At the LDA level, the (100) surface of ScCoBN (P4/nmm) (8.2 Å film) shows a near-Fermi-level density of states (DOS, window half-width ≈ 0.2 eV) of 0.486 states/eV per atom. According to LDA, a two-dimensional crystal of ordered W0.5Mo0.5S2 has an electron affinity of 4.3 eV. According to v2-sregTM, the (111) surface of Co3Pd (Pm-3m) (6.2 Å film) has a theoretical band-gap energy of 0.0 eV. At the r2SCAN+SOC level, NiAs-type SnCu (P63/mmc) shows a near-Fermi-level density of states (DOS, window half-width ≈ 0.4 eV) of 0.318 states/eV per atom. According to HSE03, Au substituting for Ni (Au(Ni)) (site 2 of 2) in Al4 Co1 Ni3 (Pmmm) (1 in 12) has a spin polarization near the Fermi level of -17.47 % and a maximum spin magnetic moment on a single atom of 1.513 μ_B. At the PBEsol+SOC level, the (101) surface of Hf5Co4Pd (P4/mmm) (9.2 Å film) shows an E_vac − EF of 4.2 eV. Measurements on undoped Ag1 Ga1 P2 Se6 (α, orthorhombic, Pbca) find a band gap of 2.6 eV. At the HSE06+D3(BJ) level, Ge substituting for Ga (Ge(Ga)) in Ag1 Ga1 P2 Se6 (P-31c) (1 in 4) shows a theoretical max. energy gap near EF of 0.805 eV and a theoretical E_gap (HOMO-LUMO) of 0.000 eV. According to GAM, P substituting for C (P(C)) in B1 C4 N4 Tl1 (C2/c) (1 in 16) (remark: doubtful: it includes the strain energy of another functional's geometry) has an energy of substitution of 1.8 eV. According to PBEsol, B3 W4 (C2/m) has a near-Fermi-level density of states (DOS, window half-width ≈ 0.2 eV) of 0.442 states/eV per atom, a Voigt–Reuss–Hill shear modulus of 159.2 GPa, a VRH-averaged elastic modulus E of 411.9 GPa, a νH of 0.293, a polycrystalline longitudinal elastic wave velocity vl of 5.835 km s⁻¹ and a polycrystalline transverse sound velocity of 3.157 km s⁻¹. According to r2SCAN+D3(BJ), a two-dimensional crystal of ordered InSe0.5S0.5 (Imm2) (2 layers) has a cleavage energy Ecl of 0.3 J m⁻². According to PBEsol, Hf3ZrSb2As2 (P3m1) has a near-Fermi-level density of states (DOS, window half-width ≈ 0.4 eV) of 0.281 states/eV per atom. At the BEEF-vdW level, La3YNi8 (Cm) shows a near-Fermi-level density of states (DOS, window half-width ≈ 0.4 eV) of 0.663 states/eV per atom. At the r2SCAN level, ordered Ba2IrAl0.75Ga0.25 (R3m) shows a mass per unit volume of 5.596 g/cm3, an average distance from each atom to its closest neighbor of 2.943 Å, a cell parameter a of 8.759 Å, a c-axis lattice parameter of 27.04 Å, an Al–neighbour distance averaged over the 3 closest atoms of 2.523 Å and a Ga–neighbour distance averaged over the 3 closest atoms of 2.545 Å. According to r2SCANh, Ge substituting for P (Ge(P)) in F2 O6 P2 Ti1 (P-3) (1 in 6) (remark: doubtful) has a theoretical max. energy gap near EF of 3.583 eV, a net magnetic moment of the simulation cell (spin only) of 0.500 μ_B and a maximum spin magnetic moment on a single atom of 0.041 μ_B. At the r2SCAN level, TiNb2Si6 (C222) shows a near-Fermi-level density of states (DOS, window half-width ≈ 0.4 eV) of 0.268 states/eV per atom, a Voigt–Reuss–Hill shear modulus of 144.2 GPa, a VRH-averaged elastic modulus E of 338.6 GPa, a νH of 0.174, a polycrystalline longitudinal elastic wave velocity vl of 8.411 km s⁻¹ and a polycrystalline transverse sound velocity of 5.285 km s⁻¹. At the HISS level, the (110) face of Br1 F1 O1 Sn2 (Cmme) (10.3 Å film) shows a theoretical band-gap energy of 3.3 eV. According to r2SCAN, the (100) face of Ba1 Cu2 Ga1 S4 (I-42m) (15.8 Å film) (remark: doubtful: the cell's symmetry or starting geometry may have kept it from a lower structure) has an E_vac − EF of 5.4 eV. According to vdW-DF-C09, Ti substituting for Cr in Ca2CrTaO6 (C2/m) (1 in 4) (remark: not the ground state; doubtful: it includes the strain energy of another functional's geometry) has an energy of substitution of -2.6 eV. According to HSE06, a neutral H interstitial in Ni6In2N (P4/mmm) (36-atom cell) has a near-Fermi-level density of states (DOS, window half-width ≈ 0.4 eV) of 0.377 states/eV per atom. According to HISS, the (010) surface of BiMnSe3 (P21/m) (3.6 Å film) has a maximum spin magnetic moment on a single atom of 4.071 μ_B. According to LDA, Ag5 In4 (P-1) has a near-Fermi-level density of states (DOS, window half-width ≈ 0.4 eV) of 0.332 states/eV per atom. At the r2SCAN level, the (10-10) face of Ga1 Ni1 Rh2 Sc4 (R-3m) (5.2 Å film) shows a surface energy γ of 1.6 J m⁻². At the HSE06 level, Mo substituting for Zn in stannite Cu2ZnSiTe4 (I-42m) (1 in 4) (remark: doubtful: the moment doesn't fit the electron count, so bands are partly filled on this k-mesh) shows a theoretical E_gap (HOMO-LUMO) of 0.000 eV, a net magnetic moment of the simulation cell (spin only) of 2.25 μ_B and a maximum spin magnetic moment on a single atom of 1.893 μ_B. At the PBEsol level, the (100) face of Ag2 Pd6 Pt1 (C2/m) (12.4 Å film) shows a surface energy γ of 1.7 J m⁻².